According to r2SCAN with HSE06 band edges, an iridium vacancy (V<sub>Ir</sub>) in AgIr(SO<sub>4</sub>)<sub>2</sub> (C2/m) (remark: further charges may be stable) has a (-2/-3) level relative to the valence band maximum of 1.87 eV and a (-2/-3) level's depth below the conduction band minimum of 1.76 eV.
At the HSE06 level, substitutional nitrogen on the sulfur site (N<sub>S</sub>) in Cu<sub>2</sub>Ga<sub>2</sub>Te<sub>3</sub>S (C2) shows a (0/-1) level relative to the valence band maximum of 0.04 eV and a (0/-1) level's depth below the conduction band minimum of 1.44 eV.